Calculated properties

Ra2ZrTiO6 (Fm-3m) by DFT-r2SCAN → ΔH_f -3.4 eV per atom
CaGd2B10O19 (#5) by DFT-r2SCAN → ΔH_f -2.9 eV per atom
SrNiIrSn2 (#119) by DFT-r2SCAN → magnetization M 0.0 μB/atom
V2CrCo3Ga2 (#224) by DFT-r2SCAN → plasma energy ħω_p 2.14 eV, root-mean-square Fermi velocity 2.54 ×10⁵ m/s, bulk resistivity × electron mean free path 29.7 ×10⁻¹⁶ Ω m², transport spin polarization P_t 97 %